1. rutile TiO2 (P42/mnm), C on Ti's site, with the pure elements as reservoirs: HSE06 (remark: a hybrid suits this metal reservoir poorly; not checked against measurements) defect formation energy with EF halfway between the VBM and CBM 6.84 eV, most stable charge state with the Fermi level at midgap 0.00 e, charge-state +4 formation energy (EF at the VB maximum) 3.25 eV, charge-state 0 formation energy (EF at the VB maximum) 6.84 eV
2. MgO (Fm-3m), interstitial Ni, with the pure elements as reservoirs: rev-vdW-DF2 with HSE06 band edges (remark: a lower state may be missing; not checked against measurements) defect formation energy with EF halfway between the VBM and CBM 7.62 eV, most stable charge state with the Fermi level at midgap 1 e
3. m-ZrO2, Si replacing O, on the 4e site with 3 Zr + 1 O neighbours at a mean 2.21 Å, with the pure elements as reservoirs: r²SCAN with HSE06 band edges (remark: an unsure finite-size correction; not checked against measurements) defect formation energy with EF halfway between the VBM and CBM 4.56 eV, most stable charge state with the Fermi level at midgap 6 e
4. 2H-WSe2 (P63/mmc), interstitial K, with the pure elements as reservoirs: rev-vdW-DF2 with HSE06 band edges (remark: a lower state may be missing; not converged with the cell's size; not checked against measurements) defect formation energy with EF halfway between the VBM and CBM 1.29 eV, most stable charge state with the Fermi level at midgap 1 e
5. c-BN, Na replacing B, with the pure elements as reservoirs: rev-vdW-DF2 with HSE06 band edges (remark: not converged with the cell's size; not checked against measurements) defect formation energy with EF halfway between the VBM and CBM 9.85 eV, most stable charge state with the Fermi level at midgap -2 e
6. alpha-AlF3 (#167), W replacing Al, with the pure elements as reservoirs: r²SCAN with HSE06 band edges (remark: not checked against measurements) defect formation energy with EF halfway between the VBM and CBM 6.89 eV, most stable charge state with the Fermi level at midgap 1 e
7. ordered In0.125Al0.875N (#8), Mo replacing In, an ordered alloy, with the pure elements as reservoirs: rev-vdW-DF2 with HSE06 band edges (remark: not checked against measurements) defect formation energy with EF halfway between the VBM and CBM 0.64 eV, most stable charge state with the Fermi level at midgap 1 e
8. monoclinic As2Se3, La replacing As, on the 4e site with 3 Se neighbours at a mean 2.42 Å, with the pure elements as reservoirs: rev-vdW-DF2 with HSE06 band edges (remark: not checked against measurements) defect formation energy with EF halfway between the VBM and CBM -4.00 eV, most stable charge state with the Fermi level at midgap 0.00 e